A (110)-oriented surface of Ag4 Au1 Zn4 in I4/mmm, tetragonal (18.6 Å film) was studied in r2SCAN, where its density of states within about 0.2 eV of the Fermi level equals 0.287 states/eV per atom.